PBEsol run on GaScO3 in Cm finished: calculated energy band gap = 2.82 eV
PET-MAD-S 1.6 (machine-learned potential) run on ordered Ge0.2Si0.8C in I-4 finished: E_form = -0.20 eV atom⁻¹
r2SCAN run on cobalt aluminide in R-3m, spin polarization neglected finished: electronic density of states near the Fermi level (within about 0.4 eV) = 0.981 states/eV per atom
PBE+D3(BJ) run on WSSe in P-3m1, uniaxial strain ε = +1% along [11-20] finished: unit cell dimension a = 3.219 angstrom, c = 12.45 angstrom, density = 8.710 g cm⁻³, mean nearest-neighbour (NN) spacing = 2.450 angstrom, smallest first-neighbour distance of tungsten = 2.411 angstrom, maximum distance from W to its first-shell neighbors = 2.536 angstrom
SevenNet-0 (machine-learned potential) run on BaSrRu2O6 in Amm2, +1.5% uniaxial strain along [100], other dimensions held finished: strain-induced change in total energy = 2.176 meV per atom, uniaxial stress (tension positive) = 3.442 GPa
PBE+D4 run on ordered CdS0.5Se0.5 in P3m1, -1% (0001) biaxial strain finished: electron band mass = 0.08 m_e
HSE06@PBE run on Li2CaGeO4 in I-42m, -1.5% biaxial strain in the (001) plane finished: calculated direct gap E_g,dir = 6.262 eV
mBJ run on InAlSb2 in P-4m2 (remark: doubtful) finished: electron band mass = 0.08 m_e